First-principles data

Q: What does MACE-MPA-0 (machine-learned potential) give for TlK₂PO₄ [Imm2, #44] ((001) plane strained biaxially by +1.5%)?
A: The volume is 19 Å³ per atom.